First-principles data

A neutral nitrogen-on-carbon antisite defect (NC) in Hf₃CN₂ (space group I4/mmm, tetragonal) (30-atom cell, from the pure elements) was studied in SevenNet-0 (machine-learned potential), where its formation energy equals -1.47 eV.